Calculations on a two-dimensional crystal of rhombohedral PbSnGeTe4 [R3m] (2 layers thick) with LDA (remark: doubtful) yield a WF of 5.43 eV.